{"formula": "monoclinic HfO2", "sg": "P21/c", "case": "S on O's site, charge +1, spin 1/2, on the O site with 3 Hf at a mean 2.08 Å, about C1 symmetry, nucleus: O with 4 Hf at 2.16 to 2.28 Å, 2.82 Å from the atom with the most spin", "xc": "hybrid DFT (HSE06)", "remark": "this charge is never the stable one", "net p-electron spin within the atom's projector augmented-wave sphere [electrons]": 0.039}
{"formula": "Si", "case": "Na at a substitutional site", "xc": "hybrid DFT (HSE06)", "remark": "a charge may not be stable", "trap level Et − Ev (0/1-) [eV]": 0.87, "trap depth Ec − Et (0/1-) [eV]": 0.27, "trap level Et − Ev (1-/2-) [eV]": 1.04, "trap depth Ec − Et (1-/2-) [eV]": 0.10}
{"formula": "a-InGaZnO4 obtained at a quenching rate of 3 K ps⁻¹", "case": "O atom (bonded to 1 Ga and 2 Zn; 2.87 Å from the defect) at interstitial H (charge -1; as a hydroxyl; nearest metals Ga at 2.4 Å, In at 2.6 Å, Ga at 2.7 Å, Ga at 2.9 Å and Zn at 3.1 Å)", "xc": "DFT (r2SCAN)", "remark": "not checked against measurements; a learned potential made the glass; metals trap two of the electrons, and in HSE06 such forms are almost never as stable as charge +1; without the cell's charged background, about 0.2 eV higher per unit of positive charge; with the core hole its sign may differ", "initial-state O 1s binding energy relative to the average for oxygen in the defect-free film [eV]": -0.29, "change in the atom's initial-state O 1s binding energy on introducing the defect [eV]": -0.29}
{"formula": "trimethyl(pyrrolidino)silane adsorbed on α-cristobalite SiO2(101) with 4.9 single silanols per nm²", "case": "coverage 0.61 per nm², intact", "xc": "r2SCAN+rVV10", "surface deformation energy [eV]": 0.33, "adsorbate deformation energy [eV]": 0.07, "interaction energy between the distorted adsorbate and distorted surface [eV]": -1.48, "ΔEc,nl on adsorption (nonlocal dispersion term) [eV]": -0.44}
{"formula": "single interstitial Co atom in a-HfO2", "case": "mean over cells' lowest sites", "xc": "PBEsol on r2SCAN geometries", "remark": "not checked against measurements; a learned potential made the glass; this method may prefer other sites", "trap level Et − Ev (3+/2+) [eV]": 1.24}
{"formula": "GaPd2La", "sg": "Pnma", "case": "r2SCAN structure, axes c < b < a", "xc": "LAK + Boltzmann transport with a constant mean free path", "remark": "the same calculation in r2SCAN missed its lab check", "apparent carrier concentration from the magnitude of the mean Hall coefficient at 295 K [×10²² cm⁻³]": 3.01, "Hall mobility μH at 295 K per nanometer of mean free path [cm²/Vs]": 0.881}
{"formula": "an O vacancy in a stack of amorphous Al2O3 between Ru(0001) electrodes", "case": "7.1 Å from the electrode's outer plane at interface 1, in the amorphous Al2O3, at a site bonded to 3 Al, 10.5×10¹³ per cm²", "xc": "LAK", "remark": "one site in one model; the charge is unsure", "defect charge state with EF aligned to the electrode Fermi level [e]": 2}
{"formula": "Σ29 (423)[11-2] symmetric tilt grain boundary in bcc W", "xc": "DFT (PBEsol)", "remark": "the same calculation in r2SCAN missed its lab check", "grain boundary formation energy [J m⁻²]": 2.580}
{"formula": "C", "sg": "Fd-3m", "case": "Li on C's site, charge -3, atom: C with 3 C at 1.48 Å and 1 Li at 1.73 Å, 1.7 Å from the defect", "xc": "HSE06 ΔSCF on r2SCAN geometries", "remark": "such values missed their lab check", "binding-energy shift of the C 1s photoemission peak from its position in the defect-free material [eV]": -6.01}
{"formula": "pyridine adsorbed on the clean Ru(0001) surface", "case": "coverage 0.99 per nm², intact", "xc": "r2SCAN+rVV10", "remark": "this method missed its lab check", "E_slab+ads − E_slab − E_ads,free [eV]": -2.79}
{"formula": "gas-phase dissociative electron attachment e⁻ + Ta(NEtMe)3 → Ta(NEtMe)2 + NEtMe⁻", "xc": "B2GP-PLYP-D3(BJ)//ωB97X-D3(BJ)", "remark": "not checked against measurements", "thermochemical threshold Eth(0 K) [eV]": 3.21}
{"formula": "NaCl-type SrO–BaO superlattice with (001) orientation", "case": "2 and 2 cation planes in turn, stress-free, space group P4/nmm, pseudocubic axes a ≤ b", "xc": "DFT (PBEsol)", "remark": "the same calculation in PBEsol on the r2SCAN+rVV10 structure missed its lab check", "optical dielectric constant along the a axis": 4.13, "electronic dielectric constant ε∞ along b": 4.13, "clamped-ion dielectric constant in the c direction": 4.07}
{"formula": "otherwise H-covered 4H-SiC(0001) with bilayer steps", "case": "reaction SiF4(g) → SiF3* + F* (dissociative adsorption) at two neighbouring atoms of a step's edge (bare C and bare C), 2.62 nm² cell", "xc": "rev-vdW-DF2//r2SCAN+rVV10", "remark": "not checked against measurements", "adsorption energy prior to reaction, negative for binding [eV]": -0.19, "reaction energy with the separated reactants as the zero of energy, to the product [eV]": -1.01}
{"formula": "a-In-Ga-O (cation ratio In:Ga = 2:1)", "case": "In atom (bonded to 6 O at 2.10 to 2.29 Å), defect-free, quenched sample 2", "xc": "LAK on r2SCAN geometries", "remark": "such values missed their lab check, which had only other elements; a learned potential made the glass; the sign means little, as η is near 1", "¹¹⁵In NMR quadrupolar coupling parameter C_Q [MHz]": 132}
{"formula": "In-Ga-Zn oxide (amorphous, 2:1:2 metal atomic ratio)", "case": "O atom (bonded to 2 In and 2 Zn; 2.85 Å from the defect) at an O vacancy holding two H (charge 0; as two H on metals; the missing O was bonded to 2 In, 1 Ga and 1 Zn; nearest metals Zn at 1.9 Å, In at 2.2 Å, Ga at 2.3 Å, In at 2.6 Å and Zn at 3.1 Å)", "xc": "DFT (r2SCAN)", "remark": "not checked against measurements; a learned potential made the glass; includes a lasting rearrangement of the glass; with the core hole its sign may differ", "initial-state O 1s binding energy relative to the average for oxygen in the defect-free film [eV]": -0.27, "change in the atom's initial-state O 1s binding energy on introducing the defect [eV]": 0.10}
{"formula": "O interstitial in amorphous Ga-Zn-O (Ga:Zn = 2:1)", "case": "at a site where it rests at charge 0 as a peroxide ion, with O bonded to Ga at 1.89 Å, Ga at 2.00 Å, Zn at 2.45 Å, and O bonded to Zn at 1.97 Å, Ga at 2.07 Å, Fermi level at the conduction band minimum, against ½O2", "xc": "hybrid DFT (HSE06)", "remark": "a learned potential made the glass; not checked against measurements, and a related check on crystals missed; one site in one model", "formation energy in charge state 0 [eV]": 1.13, "formation energy in charge state -2 [eV]": -1.73}